DFT results

| formula | space group | system | functional | remark | result |
|---|---|---|---|---|---|
| a-In–Ga–Zn–O with cation ratio In:Ga:Zn = 1:1:4 | - | Zn atom (bonded to 4 O; 3.87 Å from the defect) at an O vacancy (charge +2; the missing O was bonded to 2 In and 2 Zn; nearest metals Zn at 2.2 Å, Zn at 2.2 Å, Ga at 2.7 Å, In at 2.8 Å and In at 2.9 Å) | HSE06 on r2SCAN geometries | such values missed their lab check; a learned potential made the glass | quadrupole coupling C_Q of ⁶⁷Zn 19.0 MHz |
| β-Ga2O3 | C2/m | Li on Ga's site next to S on O's site, charge -1, spin 1/2, on the Ga site with 4 O at a mean 1.84 Å and the O site with 3 Ga at a mean 1.91 Å, about Cs symmetry, nucleus: O with 4 Ga at 1.87 to 2.09 Å, 3.03 Å from the atom with the most spin, mean of 2 alike | DD-PBE0 on HSE06 geometries | this charge is never the stable one | isotropic ¹⁷O hyperfine coupling a -6.67 MHz; axial ¹⁷O hyperfine coupling b (A∥ = a + 2b) -3.88 MHz; quadrupole coupling eQVzz/h of ¹⁷O -2.57 MHz; net spin on the atom (in its Voronoi cell) 0.024 electrons |
| rutile TiO2 | P42/mnm | Re on Ti's site, net spin 1 μB at charge +2 and 2 μB at charge +1, in a metastable form at charge +1 | hybrid DFT (HSE06) | depends on the cell's size; such energies were too low in their lab check | vertical emission energy if radiative (electron capture at charge +2) 0.35 eV; vertical photoionization energy (electron release from charge +1) 2.08 eV |
| titanium disilicide | No. 63 | vacancy-mediated migration of potassium, Si-site substitution plus Si vacancy, a < c < b cell convention, element-rich limits at the elemental phases or spontaneous vacancy onset, ignoring other compounds | DFT (r2SCAN) | this method missed its lab check; diffusion in real samples may be far faster | activation energy of diffusion with equilibrium vacancies (Ti-rich) 0.39 eV; activation energy of diffusion with equilibrium vacancies (Si-rich) 1.09 eV |
| PbTiO<sub>3</sub>(001) thin-film capacitor (polar tetragonal P4mm phase) with Ni-terminated NiAl(001) electrodes at zero bias (short circuit) | - | 16-cation-plane film, TiO<sub>2</sub>-terminated at the bottom and PbO-terminated at the top, NiAl (CsCl type) strained to the film in-plane lattice, sharp interfaces, single domain, polarization up toward the top electrode, plane numbering starting at the interface the polarization points away from | r2SCAN+rVV10 | not checked against measurements | density of states at the Fermi level in cation plane 13 0.0011 per eV per cation; density of states at the Fermi level in cation plane 14 0.0056 per eV per cation; density of states at the Fermi level in cation plane 15 0.018 per eV per cation; density of states at the Fermi level in cation plane 16 0.15 per eV per cation |
| gallium mononitride | - | platinum in an interstitial position, charge +1, spin 1/2, about C1 symmetry, nucleus: Ga with 4 N at 1.90 to 1.95 Å, 3.6 Å from the atom with the most spin | r2SCAN on HSE06 geometries | - | quadrupole coupling eQVzz/h of ⁶⁹Ga -8.60 MHz; net spin on the atom (in its Voronoi cell) 0.002 electrons |
| aqueous [Ba(C2H4NO2)(H2O)8]⁺ | - | capped square antiprismatic, singlet, ligand bound by 1 carboxyl O; ligand, in any protonation state: glycinate | B3LYP-D4/C-PCM with no outer waters | - | highest harmonic wavenumber 3851 cm-1 |
| clean Pd(111) | - | ordered monolayer of the amine C6H7N (R-NH2 → RNH2*, R = phenyl), 3.81 molecules per square nanometre, with 2 in the computational cell | optB88-vdW on rev-vdW-DF2 geometries | this kind of calculation missed its lab check; r2SCAN+rVV10's magnetism here may be an artefact; such changes were mostly too negative; noisy by about 0.05 eV | change in work function on coating -2.13 eV |
| otherwise H-covered Ge(001)-2×1 | - | reaction GeH2* → Ge* + H2(g) (elimination from an adsorbed fragment; the group's H leaves with one of its own H atoms) bridging the two atoms of one dimer (Ge and Ge), 2.56 nm² cell | RPBE//r2SCAN+rVV10 | not checked against measurements; the surface rearranged as it relaxed | reaction energy (to the separated products) 0.28 eV; reaction energy (to the adsorbed products, before desorption) 0.30 eV; desorption energy of the gaseous product -0.01 eV |
| amorphous In-Ga mixed oxide with a molar In-to-Ga ratio of 1:1 | - | O atom (neighbours In at 2.04 Å (which has 5 O), In at 2.07 Å (5 O), In at 2.10 Å (5 O); 2.58 Å from the defect) at an O vacancy (charge +2; the missing O was bonded to 3 In and 1 Ga; nearest metals In at 2.4 Å, In at 2.5 Å, Ga at 2.7 Å, In at 2.7 Å and Ga at 3.2 Å) | DFT (r2SCAN) | such values missed their lab check; a learned potential made the glass; the structure isn't a minimum in HSE06 | quadrupole coupling C_Q of ¹⁷O 5.86 MHz; field-gradient asymmetry η 0.20 |
| zero-bias (short-circuit) capacitor with Ir(110) contacts on both faces of a P42/nmc Hf<sub>0.5</sub>Zr<sub>0.5</sub>O<sub>2</sub>(100) layer | - | 8 cation planes thick, ordered alloy, clamped to the polar phase's lattice, pseudocubic indices, fourfold axis in the plane along the polar phase's long axis, fcc Ir strained to fit the film, abrupt single-domain model, planes counted from an interface, mean of both sides | r2SCAN+rVV10 | not checked against measurements | density of states at the Fermi level in cation plane 1 0.0685 per eV per cation; density of states at the Fermi level in cation plane 2 0.0031 per eV per cation; density of states at the Fermi level in cation plane 3 0.00024 per eV per cation; density of states at the Fermi level in cation plane 4 1.95e-05 per eV per cation |
| (0001) face of AlN with 0.75 F per topmost Al atom | - | etch step *AlF + HF(g) → *AlF-F + H (on 1 N) (HF splitting its H-F bond), at a site with one Al that starts bonded to F at 1.67, N at 1.91, N at 1.93 and N at 1.93 Å, 1.00 nm² cell | HSE06-D3(BJ)//r2SCAN+rVV10 | not checked against measurements; other bonds change too; the polar slab has an unscreened field | energy of the same dissociation (from the separated reactants to its lowest product found, which may be bonded otherwise than in the equation) -1.32 eV |
| SiGe (F-43m) with 6.25% of the Ge atoms replaced by O (1.5×10²¹ cm⁻³) | - | ordered alloy, periodic array of neutral dopants, at the undoped r2SCAN lattice, site symmetry mm2, no spin-orbit coupling | DFT (r2SCAN) | not checked against measurements; the host is distorted throughout the cell; its carriers are neither clearly free nor bound | calculated gap between the doped cell's filled and empty bands (at the sampled k-points) 0.047 eV |
| clean Mo(110) | - | surface Mo atom (bonded to 10 Mo, and to N of the adsorbate; 0.1 Å above the adsorbate-free surface's top heavy atom) beside intact adsorbed (3-aminopropyl)triethoxysilane, adsorbed at a surface density of 0.65 × 10¹⁴ per cm² | RPBE ΔSCF on r2SCAN+rVV10 geometries | its lab check passed, but had no case like this | core-level Mo 3d5/2 binding energy (from the Fermi level, calibrated to one measured line) 227.75 eV; core-level Mo 3d5/2 binding-energy shift (relative to the substrate's own line) -0.15 eV |
| Au_6 adsorbed on TMS-functionalized α-cristobalite SiO<sub>2</sub>(101) (2.4 O-TMS and 2.4 OH groups per nm²) | - | lowest-energy geometry found, no chemical reaction with the support | r2SCAN+rVV10 | this method missed its lab check; may include a change of the surface itself; an atom lies within the surface; includes the cost of raising sunken adatoms to the surface | binding energy per atom against isolated adatoms (positive if bound) 1.76 eV; energy to detach one atom as an isolated adatom 2.94 eV |
| an O vacancy with added H and F near the interface of amorphous SiO2 on amorphous InGaZnO4 | - | 1.6 Å into the amorphous SiO2 from interface 1 | hybrid DFT (HSE06) | one site in one model; not checked against measurements | binding energy (positive if bound) relative to a free H atom and a free F atom (charge 0 before and after) 7.59 eV |
| aqueous etch step in which acetic acid breaks the Si-O bond of the SiO<sub>2</sub> model cluster SiF<sub>3</sub>-OSiH<sub>3</sub> | - | 3 additional explicit H₂O, etchant at 1 mol L⁻¹, associative reaction path | ωB97M-V/SMD//B3LYP-D4 | this method missed its lab check | electronic energy of the reactant complex relative to the separated reactants -33.0 kJ/mol; electronic energy of the first transition state relative to the separated reactants (Si-O forms) -23.8 kJ/mol; electronic energy of the first intermediate relative to the separated reactants (adduct) -46.1 kJ/mol; electronic energy of the second transition state relative to the separated reactants (Si-O forms) -30.0 kJ/mol; electronic energy of the second intermediate relative to the separated reactants (adduct) -50.4 kJ/mol; electronic energy of the third transition state relative to the separated reactants (2 H transfers) -25.7 kJ/mol |
| an As vacancy near the interface of Al2O3 on In-terminated InAs(001) | - | 2.0 Å into the InAs from interface 1, the upper cation-terminated (001) face of InAs against Al2O3, at a site bonded to 4 In | hybrid DFT (HSE06) | one site in one model; one charge is only metastable; a nearby site is lower; a lower state of another sort isn't counted; includes a wider rearrangement of the stack; the defect moves or rebonds away from this site; not converged with the cell's size; this method missed its lab check | transition level above valence band of InAs (+1/-1) 1.07 eV; transition level below conduction band of InAs (+1/-1) -0.82 eV; transition level above valence band of amorphous Al2O3 (+1/-1) 3.41 eV; transition level below conduction band of amorphous Al2O3 (+1/-1) 2.03 eV |
| a 4-atom Re cluster on Cu(100) | - | lowest form found, unreacted with the surface | r2SCAN+rVV10 | this method missed its lab check | binding energy per atom against isolated adatoms (positive if bound) 2.20 eV; energy to detach one atom as an isolated adatom 4.19 eV; energy per atom relative to the bulk metal 2.20 eV; binding energy per atom against free atoms (positive if bound) 5.76 eV; energy to split into adsorbed clusters of 2 and 2 atoms 3.78 eV |
| amorphous Ga-Zn mixed oxide with a molar Ga-to-Zn ratio of 1:5 | - | Ga atom (bonded to 4 O; 3.60 Å from the defect) at an O vacancy holding one H (charge +1; as H on metal; the missing O was bonded to 2 Ga and 1 Zn; nearest metals Ga at 1.7 Å, Zn at 2.0 Å, Ga at 2.9 Å, Zn at 3.1 Å and Ga at 3.4 Å) | DFT (r2SCAN) | such values missed their lab check; a learned potential made the glass | quadrupole coupling C_Q of ⁷¹Ga -10.5 MHz; field-gradient asymmetry η 0.73 |
| c-indium sesquioxide | - | nitrogen dopant on an oxygen site neighboring a gallium dopant on an indium site, charge 0, spin 1/2, on the In site with 6 O at a mean 2.19 Å, about C1 symmetry, nucleus: In with 5 O at 2.17 to 2.21 Å and 1 N at 2.25 Å, 2.25 Å from the atom with the most spin | PBEsol on HSE06 geometries | the isotropic part lacks core polarization | isotropic ¹¹⁵In hyperfine coupling a -158 MHz; axial ¹¹⁵In hyperfine coupling b (A∥ = a + 2b) 2.35 MHz |
| product complex for the gas-phase ligand-exchange reaction IrCl₃ + SiH₂Cl₂ → IrHCl₂ + SiHCl₃ | - | S = 1 | ωB97M-V//ωB97X-D3(BJ) | not checked against measurements; strong spin-orbit coupling is left out | enthalpy at 298 K relative to the separated reactants -145.9 kJ/mol |
| otherwise bare AlSb(110) | - | reaction C2H5* → H* + C2H4(g) (β-hydride elimination; the group's β H atom goes to a surface Sb atom that is bonded to its site) at two bonded surface atoms (Al-C2H5 and bare Sb), lateral cell area of 1.61 nm² | HSE06-D3(BJ)//r2SCAN+rVV10 | not checked against measurements | activation barrier 1.85 eV; reverse barrier (from the adsorbed products) 0.45 eV; overall barrier (largest rise from any state to a later one, desorption included) 2.19 eV |
| TiAlN<sub>2</sub> | No. 141 | one I atom captured by the N monovacancy, I, neighbours: 3×Al, 3×Ti, 10×N | DFT (r2SCAN) | - | shortest I-Al distance 2.35 Å; shortest I-Ti distance 2.41 Å; shortest I-N distance 2.86 Å; distance of I from the nearest ideal N site (a vacated one) 0.02 Å |
| beta-carborundum | - | beryllium dopant on a silicon site, 3C polytype, charge -1, spin 1/2, about C3v symmetry, nucleus: Si with 4 C at 1.88 to 1.89 Å, 4.64 Å from the atom with the most spin, mean of 3 alike | r2SCAN on HSE06 geometries | the isotropic part lacks core polarization | isotropic ²⁹Si hyperfine coupling a -2.41 MHz; axial ²⁹Si hyperfine coupling b (A∥ = a + 2b) -1.08 MHz |
| baddeleyite (zirconium oxide) | - | silver dopant on a zirconium site, charge 0, spin 1/2, about C1 symmetry, nucleus: O with 2 Zr at 2.08 to 2.12 Å and 1 O at 2.36 Å, with the most spin | r2SCAN on HSE06 geometries | a lower, rearranged state exists | quadrupole coupling eQVzz/h of ¹⁷O -12.1 MHz; net spin on the atom (in its Voronoi cell) 0.730 electrons |
| initially bare Rh(100), after adsorbing 0.9 I per nm² | - | 1.15 nm² cell | RPBE//r2SCAN+rVV10 | r2SCAN+rVV10 missed its lab check on level shifts | work function 4.65 eV; change in work function from the unmodified surface -0.27 eV |
| o-hafnium dioxide | No. 29 | oxygen vacancy defect neighboring a carbon dopant on an oxygen site, charge -2, at a 4-fold site of O, C1 symmetry, local vibrational mode: the only one | DFT (r2SCAN) | its lab check passed, but had no case like this; may lie within the host's longitudinal optical band | isotope shift of the harmonic wavenumber (¹³C in place of ¹²C at the defect's C) -25.0 cm-1 |
| Zr_1 on Ru(0001) | - | - | r2SCAN+rVV10 | the program warned about an electronic state | energy in the hcp hollow less that in the fcc hollow -0.372 eV |
| amorphous In-Ga-Zn oxide (In:Ga:Zn = 3:2:1) | - | O atom (bonded to 1 In and 3 Zn at 1.93 to 2.08 Å), defect-free, quenched sample 3 | DFT (r2SCAN) | such values missed their lab check; a learned potential made the glass; the sign means little, as η is near 1 | quadrupole coupling C_Q of ¹⁷O -2.51 MHz; field-gradient asymmetry η 0.99 |
| aqueous hydrolysis of the Si-O bond of the silicon cluster model SiH<sub>2</sub>(SiH<sub>3</sub>)-OH | - | associative mechanism, in pure water, 3 extra water molecules treated explicitly | LC-ωPBE-D3(BJ)/SMD//B3LYP-D4 | this method missed its lab check | Gibbs energy of the reactant complex relative to the separated reactants (25 °C) 15.7 kJ/mol; Gibbs energy of the intermediate relative to the separated reactants (adduct, 25 °C) 92.8 kJ/mol; Gibbs energy of the product complex relative to the separated reactants (25 °C) 14.4 kJ/mol |
| the third transition state in the aqueous cleavage of the Si-N bond of Si(OSiH3)2(NH2)-NHSiH3 (a cluster model of silicon oxynitride) by HF with H3PO4 | - | 3 further explicit waters, etchant at 1 mol/L, its parts already together, associative path; at this point: Si-F forms and H transfer | B3LYP-D4/C-PCM | - | Si-N distance (bond to the leaving group) 1.942 Å; magnitude of the imaginary frequency 67 cm-1; Si-F distance (forming bond) 2.741 Å; angle between the forming bond and the bond to the leaving group 75 degrees |